{"compound": "CsSc2AsS2", "space_group": "P-3m1", "method": "r2SCAN+rVV10", "total magnetic moment per atom [μB/atom]": 0.00}
{"compound": "RbAu2PS4", "space_group": "I222", "method": "r2SCAN+rVV10", "total magnetic moment per atom [μB/atom]": 0.00}
{"compound": "PbFeO3", "space_group": "P4mm", "method": "r2SCAN+U", "total magnetic moment per atom [μB/atom]": 0.11}
{"compound": "La3Cu3Bi4", "space_group": "I-43d", "method": "r2SCAN", "total magnetic moment per atom [μB/atom]": 0.00}
{"compound": "LaYCu2Ge2", "space_group": "P-3m1", "method": "r2SCAN", "total magnetic moment per atom [μB/atom]": 0.00}
{"compound": "FeSbO3F", "space_group": "Amm2", "method": "r2SCAN+U", "total magnetic moment per atom [μB/atom]": 0.00}
{"compound": "Ca4PtSb2", "space_group": "P4/mmm", "method": "PBE", "total magnetic moment per atom [μB/atom]": 0.00}
{"compound": "Li2ReO3", "space_group": "P4/mmm", "method": "r2SCAN", "total magnetic moment per atom [μB/atom]": 0.00}
{"compound": "MgCo2Ge", "space_group": "Fm-3m", "method": "r2SCAN", "total magnetic moment per atom [μB/atom]": 0.00}
{"compound": "TiVF6", "space_group": "P312", "method": "r2SCAN+U", "total magnetic moment per atom [μB/atom]": 0.38}
{"compound": "LuOs2Si2", "space_group": "I4/mmm", "method": "r2SCAN", "total magnetic moment per atom [μB/atom]": 0.00}
{"compound": "VCl5 (vanadium pentachloride)", "space_group": "C2/m", "method": "r2SCAN+D4", "total magnetic moment per atom [μB/atom]": 0.00}
{"compound": "Ba4Fe3SnO12", "space_group": "Im-3", "method": "r2SCAN", "total magnetic moment per atom [μB/atom]": 0.60}
{"compound": "Ba2Ca3AuBi3", "space_group": "P63/mcm", "method": "PBE", "total magnetic moment per atom [μB/atom]": 0.00}
{"compound": "α-PbF2", "space_group": "Pnma", "method": "r2SCAN", "total magnetic moment per atom [μB/atom]": 0.00}
{"compound": "AgO (silver(II) oxide)", "space_group": "P42/m", "method": "r2SCAN", "total magnetic moment per atom [μB/atom]": 0.00}